Simulation summary

We ran PBEsol on the point defect V_Y⁰ (site 1 of 3) in Y5Hf3N8 (R-3m, #166) (supercell size: 32 atoms, reference: pure elements) and found that its defect formation energy is 5.23 eV.
When a neutral Y vacancy (site 2 of 2) in Y2Sc5InN8 (P4/mmm) (32-atom cell, from the pure elements) is calculated with PET-OMAD-S (machine-learned potential), the defect formation energy is 9.16 eV.
We ran SevenNet-l3i5 (machine-learned potential) on the point defect Cr_Ni⁰ (site 1 of 5) in CrNi14Cu (P4/mmm, #123) (supercell size: 32 atoms, reference: pure elements) and found that its defect formation energy is -0.65 eV.
When a neutral Y-on-Zn antisite in YIrZn4 (F-43m) (24-atom cell, from the pure elements) is calculated with r²SCAN+rVV10, the defect formation energy is 3.60 eV.
When the point defect V_Cl⁰ in elpasolite Cs2NaSbCl6 (supercell size: 40 atoms, reference: pure elements) is calculated with r²SCAN+D3(BJ)-ATM, the defect formation energy is 3.03 eV.
When the point defect Pt_Al⁰ (next to 1 Cu and 3 Pt) in PtCuAl4 (C2/m, #12) (supercell size: 36 atoms, reference: pure elements) is calculated with revTPSS (remark: doubtful: it includes the strain energy of another functional's geometry), the defect formation energy is 0.84 eV.
When a neutral Pt vacancy in LaPtPdAl2 (P4/nmm) (30-atom cell, from the pure elements) is calculated with PBEsol, the defect formation energy is 3.28 eV.
We ran r²SCAN+rVV10 on a neutral Rh-on-Fe antisite in BaFeRhP2 (I-4m2) (25-atom cell, from the pure elements) (remark: doubtful: it includes the strain energy of another functional's geometry) and found that its defect formation energy is -1.16 eV.
When a neutral Cd-on-Te antisite (site 4 of 4) in CdZn4SeTe4 (Cm) (30-atom cell, from the pure elements) is calculated with LAK (remark: doubtful: it includes the strain energy of another functional's geometry), the defect formation energy is 3.68 eV.
We ran PET-OMat-S (machine-learned potential) on the point defect V_Ti⁰ in Ti3Bi (Pm-3n, #223) (supercell size: 32 atoms, chemical potential limit: Ti-rich) and found that its defect formation energy is 0.91 eV.
We ran PET-OMat-S (machine-learned potential) on the point defect Sn_Cu⁰ (site 2 of 6) in NiCu11Sn4 (Pmm2, #25) (supercell size: 32 atoms, reference: pure elements) and found that its defect formation energy is 1.13 eV.
When the point defect H_i⁰ in GaP (gallium phosphide) (R-3m, #166) (supercell size: 28 atoms, chemical potential limit: P-rich) is calculated with PBEsol+D3(BJ) (remark: doubtful: it includes the strain energy of another functional's geometry), the defect formation energy is 1.52 eV.
We ran r²SCAN+rVV10 on the point defect V_Ni⁰ in Fe5Co2Ni (Pm, #6) (supercell size: 32 atoms, reference: pure elements) (remark: doubtful: it includes the strain energy of another functional's geometry) and found that its defect formation energy is 2.31 eV.
When the point defect V_Nb⁰ (site 3 of 3) in TaNb5C3 (R3, #146) (supercell size: 36 atoms, reference: pure elements) is calculated with r2SCAN, the defect formation energy is 5.17 eV.
We ran LDA on a neutral Ag vacancy (site 2 of 3) in CaAg6Al6 (C2/m) (26-atom cell, from the pure elements) (remark: doubtful: it includes the strain energy of another functional's geometry) and found that its defect formation energy is 1.11 eV.
When the point defect Ca_i⁰ in CaSnN2 (I-42d, #122) (supercell size: 32 atoms, reference: pure elements) is calculated with HSE06 (remark: doubtful: it includes the strain energy of another functional's geometry), the defect formation energy is 2.76 eV.